Simulation summary

When the C–vacancy pair in silicon-I (total magnetic moment 1 μB for q = -1 and 0 μB for q = -2) is calculated with HSE06 + one-dimensional multiphonon theory (remark: the spin is unsure; such values missed their lab check badly, and real capture can be far faster), the direct multiphonon capture cross-section at 300 K (electron capture at charge -1) is 1.3e-16 cm², the direct multiphonon capture cross-section at 150 K (electron capture at charge -1) is 1.4e-17 cm², the direct multiphonon capture cross-section at 450 K (electron capture at charge -1) is 2.6e-16 cm², the direct multiphonon capture coefficient at 300 K (electron capture at charge -1) is 2.6e-09 cm³/s and the activation energy of the capture cross-section near 300 K (electron capture at charge -1) is 0.06 eV. We ran HSE06 + one-dimensional multiphonon theory on an In-on-As antisite defect in CuAu-I ordered InGaAs2 (total magnetic moment 1 μB for q = +1 and 0 μB for q = 0) (remark: such values missed their lab check badly, and real capture can be far faster) and found that its direct multiphonon capture cross-section at 300 K (hole capture at charge 0) is 2.6e-14 cm², its direct multiphonon capture cross-section at 150 K (hole capture at charge 0) is 5.1e-14 cm², its direct multiphonon capture cross-section at 450 K (hole capture at charge 0) is 1.8e-14 cm², its direct multiphonon capture coefficient at 300 K (hole capture at charge 0) is 4.6e-07 cm³/s and its activation energy of the capture cross-section near 300 K (hole capture at charge 0) is -0.03 eV. When a pair made of a Si-on-N antisite defect and a missing N atom in β-silicon nitride (#176) (N sites: CN = 3 to Si, d_avg = 1.74 Å, and CN = 3 to Si, d_avg = 1.74 Å, M = 0 μB (q = -2), 1 μB (q = -3)) is calculated with r²SCAN + one-dimensional multiphonon theory with HSE06 coupling (remark: the repulsion is overstated; such values missed their lab check badly, and real capture can be far faster), the direct multiphonon capture cross-section at 300 K (electron capture at charge -2) is 1.5e-20 cm². We ran HSE06 + one-dimensional multiphonon theory on interstitial N in 4H-silicon carbide (total magnetic moment 1 μB for q = +2 and 0 μB for q = +1) (remark: such values missed their lab check badly, and real capture can be far faster) and found that its direct multiphonon capture cross-section at 300 K (hole capture at charge +1) is 1.3e-18 cm², its direct multiphonon capture cross-section at 150 K (hole capture at charge +1) is 1.7e-19 cm², its direct multiphonon capture cross-section at 450 K (hole capture at charge +1) is 3.8e-18 cm², its direct multiphonon capture coefficient at 300 K (hole capture at charge +1) is 1.2e-11 cm³/s and its activation energy of the capture cross-section near 300 K (hole capture at charge +1) is 0.07 eV. We ran r²SCAN + one-dimensional multiphonon theory with HSE06 coupling on a pair made of Ge on the Ga site and interstitial H in wurtzite gallium nitride (#186) (net magnetization 1 μB (q = +1), 0 μB (q = 0), metastable geometry for q = 0) (remark: one charge is never the lowest (negative U); the pair isn't bound at some charges; near or past the s-wave limit, so it only shows fast capture; such values missed their lab check badly, and real capture can be far faster) and found that its direct multiphonon capture cross-section at 300 K (electron capture at charge +1) is 3.3e-13 cm². We ran HSE06 + one-dimensional multiphonon theory on interstitial N in IGZO (InGaZnO4) (#10) (ordered cations, spin moment of 2 μB in the +1 charge state and 1 μB in the 0 charge state, with the +1 state in a metastable geometry) (remark: one charge is never the lowest (negative U); other routes probably dominate; such values missed their lab check badly, and real capture can be far faster) and found that its direct multiphonon capture cross-section at 300 K (electron capture at charge +1) is 5.5e-15 cm², its direct multiphonon capture cross-section at 150 K (electron capture at charge +1) is 1.2e-14 cm², its direct multiphonon capture cross-section at 450 K (electron capture at charge +1) is 3.4e-15 cm², its direct multiphonon capture coefficient at 300 K (electron capture at charge +1) is 1.3e-07 cm³/s, its activation energy of the capture cross-section near 300 K (electron capture at charge +1) is -0.03 eV and its direct multiphonon capture cross-section at 300 K (hole capture at charge 0) is 8.6e-19 cm². We ran HISS + one-dimensional multiphonon theory with HSE06 coupling on Na on Hf's site in monoclinic HfO2 (P21/c) (net spin 1 μB at charge -2 and 0 μB at charge -3) (remark: one charge is never the lowest (negative U); the host also self-traps holes; from an extrapolated curve; other routes probably dominate; such values missed their lab check badly, and real capture can be far faster) and found that its direct multiphonon capture cross-section at 300 K (hole capture at charge -3) is 1.6e-15 cm². When a pair made of Ga on the Si site and interstitial H in alpha-quartz silica (total magnetic moment 1 μB for q = +1 and 0 μB for q = 0) is calculated with HISS + one-dimensional multiphonon theory with HSE06 coupling (remark: from an extrapolated curve; such values missed their lab check badly, and real capture can be far faster), the direct multiphonon capture cross-section at 300 K (hole capture at charge 0) is 2.1e-15 cm². We ran HSE06 + one-dimensional multiphonon theory on P on the O site in alpha-aluminum oxide (#167) (total magnetic moment 0 μB for q = +1 and 1 μB for q = 0) (remark: a lower electronic state was found; other routes probably dominate; such values missed their lab check badly, and real capture can be far faster) and found that its direct multiphonon capture cross-section at 300 K (electron capture at charge +1) is 2.5e-16 cm², its direct multiphonon capture cross-section at 150 K (electron capture at charge +1) is 3.5e-16 cm², its direct multiphonon capture cross-section at 450 K (electron capture at charge +1) is 2.8e-16 cm², its direct multiphonon capture coefficient at 300 K (electron capture at charge +1) is 4.7e-09 cm³/s and its activation energy of the capture cross-section near 300 K (electron capture at charge +1) is 0.00 eV. When a pair made of Ga on the Si site and a missing Si atom in zinc-blende SiGe (#216) (chemically ordered alloy, total spin moment of 0 μ_B in the -1 charge state and 1 μ_B in the -2 charge state) is calculated with HISS + one-dimensional multiphonon theory with HSE06 coupling (remark: the same atoms are lower as another defect; the spin is unsure; a lower electronic state was found; the pair isn't bound at some charges; from an extrapolated curve; other routes probably dominate; such values missed their lab check badly, and real capture can be far faster), the direct multiphonon capture cross-section at 300 K (electron capture at charge -1) is 1.6e-19 cm². When Si on Zr's site in monoclinic ZrO2 (P21/c) (net spin 1 μB at charge -1 and 0 μB at charge -2) is calculated with r²SCAN + one-dimensional multiphonon theory with HSE06 coupling (remark: a lower electronic state was found; one charge would lose its carrier to a band; such values missed their lab check badly, and real capture can be far faster), the direct multiphonon capture cross-section at 300 K (electron capture at charge -1) is 1.6e-19 cm². We ran r²SCAN + one-dimensional multiphonon theory with HSE06 coupling on Li on Ga's site in beta-Ga2O3 (C2/m) (on the Ga site with 4 O neighbours at a mean 1.84 Å, net spin 3 μB at charge +1 and 2 μB at charge 0, in a metastable form at charge 0) (remark: the spin is unsure; the host also self-traps holes; from an extrapolated curve; such values missed their lab check badly, and real capture can be far faster) and found that its direct multiphonon capture cross-section at 300 K (hole capture at charge 0) is 4.4e-17 cm². When Bi on In's site in bixbyite In2O3 (Ia-3) (on the In site with 6 O neighbours at a mean 2.19 Å, net spin 1 μB at charge +1 and 0 μB at charge 0) is calculated with r²SCAN + one-dimensional multiphonon theory with HSE06 coupling (remark: near or past the s-wave limit, so it only shows fast capture; such values missed their lab check badly, and real capture can be far faster), the direct multiphonon capture cross-section at 300 K (electron capture at charge +1) is 1.4e-12 cm².